Simulation summary

Compound; Space group; Case; Method; Remark; Result
m-phase ZrO₂ (P21/c) containing magnesium at 6.25% and tungsten at 6.25% of all cations; -; 0 GPa, Zr₂₈Mg₂W₂O₆₄ quasirandom supercell, single configuration; r²SCAN+rVV10; -; "effective coordination of O atoms 3.3; mean bond distance of O to its bonded neighbours 2.121 Å"
GaN (gallium(III) nitride); -; B–S defect pair (B_Ga–S_N), charge +1, atom: S with 1 B at 2.08 Å and 3 Ga at 2.27 to 2.28 Å, part of the defect; PBEsol ΔSCF on r²SCAN geometries; such values missed their lab check, which had only other elements; S 2p core-level binding energy shift relative to substitutional S on the N site in charge state +1 -0.11 eV
beta-trisilicon tetranitride; P6₃/m, No. 176; Hf–O defect pair (Hf_Si–Oᵢ), charge -1, spin 1/2, about C1 symmetry, nucleus: Hf with 4 N at 1.99 to 2.08 Å and 1 O at 2.04 Å, part of the defect, 2.04 Å from the atom with the most spin; r²SCAN on HSE06 geometries; this charge is never the stable one; N↑ − N↓ in the atom's Voronoi cell -0.011 electrons
bare (001) surface of the monoclinic polymorph of ZrO₂; -; ordered monolayer of the phosphonic acid C18H39O3P (R-PO(OH)2 → RPO3H* + H*, R = octadecyl, H* on a surface anion); optB88-vdW on rev-vdW-DF2 geometries; "this kind of calculation missed its lab check; at one density or more, includes a rearrangement of the surface; at one density or more, protons moved, so the layer isn't quite the equation's product"; more stable of the coverages 2.48 and 3.73 by energy per molecule 2.48 molecules/nm²